Q: What does r²SCAN+D4 give for 3R-Cl2Zr?
A: The ρ_calc is 4.10 g/cm^3 and the signed distance to the hull of all other phases (positive above) is -95 meV atom⁻¹.

Task: estimate the r2SCAN result for MgO6PbTi2 (space group R-3) (spin polarization neglected).
Answer: ρ_calc 5.21 g/cm^3 and cohesive energy 5.96 eV atom⁻¹

Task: estimate the PBEsol result for Bi2Cs3 (space group P6_3mc).
Answer: ρ_calc 5.62 g/cm^3

Q: What does PBE give for ReIr3 (space group P63/mmc)?
A: The ρ_calc is 21.79 g/cm^3, the signed distance to the hull of all other phases (positive above) is -41 meV atom⁻¹, the cohesive energy is 7.60 eV atom⁻¹ and the total density of states (TDOS) at E_F is 0.92 per eV per atom.

Task: estimate the r2SCAN result for Ag5O6Pb2 (space group P3).
Answer: ρ_calc 8.78 g/cm^3, signed distance to the hull of all other phases (positive above) 107 meV atom⁻¹, cohesive energy 3.31 eV atom⁻¹ and total density of states (TDOS) at E_F 0.29 per eV per atom

In experiments on LiMnO2 (Pmmn), the density is 4.2 g/cm³ (orthorhombic).
Q: What does r²SCAN+U give for LiMnO2 (space group Pmmn)?
A: The ρ_calc is 4.23 g/cm^3 and the signed distance to the hull of all other phases (positive above) is 10 meV atom⁻¹.

Task: estimate the r2SCAN result for LaSiBO5 (space group P3121).
Answer: ρ_calc 4.67 g/cm^3, signed distance to the hull of all other phases (positive above) -25 meV atom⁻¹ and cohesive energy 6.87 eV atom⁻¹

Q: What does r2SCAN give for NaRb2Sb2Sc (space group P-4m2)?
A: The ρ_calc is 3.70 g/cm^3, the signed distance to the hull of all other phases (positive above) is 73 meV atom⁻¹ and the cohesive energy is 2.71 eV atom⁻¹.

Q: What does r2SCAN give for B2Ru2Ti7 (space group Cmmm)?
A: The ρ_calc is 6.13 g/cm^3, the cohesive energy is 5.85 eV atom⁻¹ and the total density of states (TDOS) at E_F is 0.86 per eV per atom.

Task: estimate the r²SCAN+rVV10 result for AsNiTi (space group P4/nmm).
Answer: ρ_calc 7.36 g/cm^3, signed distance to the hull of all other phases (positive above) 38 meV atom⁻¹, cohesive energy 5.11 eV atom⁻¹ and total density of states (TDOS) at E_F 0.80 per eV per atom

Q: What does r²SCAN+rVV10 give for PbSbF7 (space group P-1)?
A: The ρ_calc is 6.31 g/cm^3 and the cohesive energy is 3.96 eV atom⁻¹.

Task: estimate the PBE result for A15 SbV3.
Answer: ρ_calc 7.61 g/cm^3, cohesive energy 4.92 eV atom⁻¹ and total density of states (TDOS) at E_F 0.51 per eV per atom

Measurements on F6Li2Pt (Na2SnF6 type, P21/c) find a density of 5.41 g/cm³ (X-ray).
Task: estimate the r²SCAN+rVV10 result for F6Li2Pt (space group P4_2/mnm).
Answer: ρ_calc 5.62 g/cm^3, signed distance to the hull of all other phases (positive above) -112 meV atom⁻¹ and cohesive energy 4.00 eV atom⁻¹

Task: estimate the r²SCAN+U+rVV10 result for Cl6CrCsW (space group Cm).
Answer: ρ_calc 3.54 g/cm^3

Q: What does PBE give for CrFeLi2O4 (space group Imma)?
A: The ρ_calc is 4.29 g/cm^3, the signed distance to the hull of all other phases (positive above) is 26 meV atom⁻¹ and the cohesive energy is 4.90 eV atom⁻¹.

Q: What does PBE give for Cd2ClP3 (space group C2/c)?
A: The ρ_calc is 4.20 g/cm^3, the signed distance to the hull of all other phases (positive above) is 9 meV atom⁻¹ and the cohesive energy is 2.62 eV atom⁻¹.

Task: estimate the r2SCAN result for BiKO2 (space group C2/c).
Answer: ρ_calc 6.09 g/cm^3, signed distance to the hull of all other phases (positive above) -51 meV atom⁻¹ and cohesive energy 3.68 eV atom⁻¹

Q: What does r²SCAN+U give for RbCr2Cl6 (space group I-4)?
A: The ρ_calc is 2.99 g/cm^3 and the signed distance to the hull of all other phases (positive above) is 111 meV atom⁻¹.

Task: estimate the r²SCAN+rVV10 result for CuFeCl6 (space group R3).
Answer: ρ_calc 3.10 g/cm^3, signed distance to the hull of all other phases (positive above) 29 meV atom⁻¹ and cohesive energy 2.99 eV atom⁻¹

Q: What does r2SCAN give for Rb6S4Sr (space group P6_3mc)?
A: The ρ_calc is 2.97 g/cm^3 and the cohesive energy is 3.06 eV atom⁻¹.

Q: What does PBE give for HgSi3Te6 (space group P-1) (no spin)?
A: The ρ_calc is 2.88 g/cm^3 and the cohesive energy is 2.88 eV atom⁻¹.

Q: What does r²SCAN+U give for CrSnO4 (space group C2/m)?
A: The ρ_calc is 5.99 g/cm^3 and the signed distance to the hull of all other phases (positive above) is 80 meV atom⁻¹.

Q: What does r2SCAN give for HfN3Ta (space group R3c)?
A: The ρ_calc is 11.09 g/cm^3, the signed distance to the hull of all other phases (positive above) is 39 meV atom⁻¹ and the cohesive energy is 7.25 eV atom⁻¹.

Task: estimate the r²SCAN+rVV10 result for HfO3Tl2 (space group Cmcm).
Answer: ρ_calc 9.65 g/cm^3, signed distance to the hull of all other phases (positive above) 159 meV atom⁻¹ and cohesive energy 5.44 eV atom⁻¹